Crystal; Space group; Functional; Remark; Result
YGaSi2; P4/mmm, no. 123; r2SCAN+rVV10; doubtful; ⟨vF⟩ 8.012 10⁵ m/s
YSi2Ge2; P-3m1, no. 164; r2SCAN; -; atomic volume 20.1 A^3/atom